crystal	space group	case	method	mean nearest-neighbour distance [Å]	slab thickness d between the centres of the outermost atoms [Å]	shortest interatomic distance [Å]
(11$\bar{2}$0)-oriented Mo$_{3}$RuCo$_{2}$Si$_{3}$ surface	P3m1	film thickness 5.9 Å	r²SCAN	2.326	4.022	2.233